{"formula": "COOH(a) → COH(a) + O(a) on the Pt(111) facet", "xc": "optB88-vdW//rev-vdW-DF2", "remark": "the same calculation in rev-vdW-DF2 missed its lab check", "activation energy from the adsorbed reactant [eV]": 2.29}